Calculated properties

Crystal  Symmetry  Functional  Remark  Formation energy per atom [eV atom⁻¹]
rhombohedral AuCNb2  R3m, no. 160  r²SCAN+SOC  -  -0.49
AgHgPO4  Pc  SevenNet-l3i5+D3(BJ) (machine-learned potential)  doubtful: it relaxed to a cell whose proportions differ from the given one's by over 8%  -1.23
hexagonal AlGe2Zr6  P-62m, no. 189  r²SCAN  -  -0.61
SrAg2Se2  R-3m  HSE  -  -0.94
orthorhombic Cd4Mg2S5Se  Pmm2, no. 25  BEEF-vdW  -  -0.84
orthorhombic Cd2Hg2MgTe5  Imm2, no. 44  GGA-PBEsol  -  -0.37
rhombohedral IrSc2Ti3  R-3m, no. 166  GGA-PBEsol  -  -0.31
orthorhombic AgMgTe2  Amm2, no. 38  PET-MAD-S 1.6 (machine-learned potential)  -  -0.46
tetragonal Al2AuNaSe4  I-4, no. 82  PBEsol+D4  -  -0.66
hexagonal Al3RuSn2Ti3  P-62m, no. 189  MACE-MPA-0 (machine-learned potential)  -  -0.33
hexagonal Ag3Mg3Zn2  P-62m, no. 189  SevenNet-0 (machine-learned potential)  -  -0.13
rhombohedral Li4PbSb2  R-3m, no. 166  r²SCAN  -  -0.56
rhombohedral BaH2Pt  R-3m, no. 166  PET-MAD-S 1.6 (machine-learned potential)  -  -0.68
rhombohedral AlAs4In4Sb  R3m, no. 160  r²SCAN+D4  -  -0.36
orthorhombic CHf3N3Ti  Amm2, no. 38  HSE  -  -1.61
orthorhombic CaMgSi3  Pmn21, no. 31  PET-OMAD-S (machine-learned potential)  -  -0.11
rhombohedral AgCTaTi  R3m, no. 160  HSE  doubtful: it includes the strain energy of another functional's geometry  -0.46
Ba2MgS2Cl2  I4/mmm  r²SCAN+rVV10+SOC  -  -2.45
SrCrGe  P4/nmm  SevenNet-0 (machine-learned potential)  not the ground state  -0.26
rhombohedral Ca2Ni3Sn  R-3m, no. 166  SevenNet-l3i5 (machine-learned potential)  -  -0.31
orthorhombic Al3InMn2  Fmmm, no. 69  PET-OMat-S (machine-learned potential)  -  -0.09
tetragonal C4HfNb2V  I4/mmm, no. 139  TM  doubtful: it includes the strain energy of another functional's geometry  -0.68
AgLa3Y2  P4/mmm  GGA-PBEsol  -  -0.04
monoclinic CaK2Te4Zn2  C2/m, no. 12  GGA-PBEsol  -  -0.91
trigonal MoTiZr  P3m1, no. 156  HSE  -  0.06
tetragonal AgMgRbTe2  I-4m2, no. 119  mBEEF  -  -0.91
monoclinic AsBa4BiCd2Sb2  Pm, no. 6  PET-MAD-S 1.6 (machine-learned potential)  -  -1.02
rhombohedral RaSSrTe  R3m, no. 160  rSCAN  -  -2.11
LaRhSi  P4/nmm  r²SCAN  doubtful: it relaxed to a cell whose proportions differ from the given one's by over 8%  -1.01
Sc4CS2  Cmmm  HSE  -  -1.47
rhombohedral CdSe2Te3Zn4  R3m, no. 160  GGA-PBEsol  -  -0.48
Hf3S5Te  P3m1  optB88-vdW  -  -1.69